Calculated properties

With ωB97X-D3(BJ), we obtain for the gas-phase abstraction Ru(EtCp)(dmpd) + F → Ru(CH3C(CH2)CHC(CH2)CH2)(EtCp) + HF (dmpd: 2,4-dimethylpentadienyl) a partial atomic charge (Hirshfeld) on Ru in product 1 of 0.41 e, a distance between the newly bonded F and H atoms in the second product of 0.93 Å, a Mayer bond order of the second product's new fluorine–hydrogen bond of 0.97 and a Hirshfeld (stockholder) charge on the second product's F atom of -0.22 e.